We ran DFT (PBEsol) on ordered Cd<sub>0.5</sub>Zn<sub>0.5</sub>Se (R3m) and found that its compression modulus is 57 GPa.
We ran DFT (PBEsol) on ordered Al<sub>0.25</sub>In<sub>0.75</sub>P (P-43m) and found that its compression modulus is 72 GPa.